First-principles data

orthorhombic Ag1 Cu1 Hg1 Se4 Sn1 (space group Ama2)
functional: SevenNet-0 (machine-learned potential)
bulk modulus: 39 GPa

rhombohedral Au2 Pd1 Y4 Zn1 (space group R-3m), uniaxially strained by -2% along [11-20]
functional: HSE06
electronic DOS in a window of about ±0.2 eV centered on the Fermi energy: 0.445 states/eV per atom

tetragonal Cu1 Gd1 O1 Se1 (space group P4/nmm)
functional: r2SCAN
bulk modulus: 89 GPa

trigonal N1 Zr6 (space group P-31m)
functional: WC
electronic DOS in a window of about ±0.2 eV centered on the Fermi energy: 0.929 states/eV per atom

monoclinic Bi3 Cu2 P1 Si2 (space group C2)
functional: r2SCAN
average Si-site bond length (first coordination sphere): 2.261 Å

trigonal F2 O6 P2 Zr1 (space group P-3m1)
functional: HSE06+D3(BJ)
formation energy: -2.93 eV/atom

tetragonal Pt1 Rh1 Si2 Sr2 (space group P-4m2), at the lattice parameters of Sr2RhCoSi2
functional: PBEsol
electronic DOS in a window of about ±0.2 eV centered on the Fermi energy: 0.349 states/eV per atom

rhombohedral Cu1 Gd1 S1 Te1 (space group R-3m), uniaxially strained by +0.5% along [0001]
functional: HSE06
maximum spin magnetic moment on a single atom: 6.870 μB